Simulation summary

Q: What does ωB97X-D3(BJ) give for gaseous Ta(SiCl3)Cl4 (name: tetrachloro(trichlorosilyl)tantalum)?
A: The R_Ta–Si is 2.565 angstrom, the shortest centre–ligand Ta–Cl bond distance is 2.255 angstrom, the longest center-to-ligand Ta–Cl distance is 2.299 angstrom, the smallest Cl–Ta–Cl valence angle is 94 deg, the maximum Cl–Ta–Cl valence angle is 160 deg and the minimum bond angle θ(Cl–Ta–Si) is 80 deg.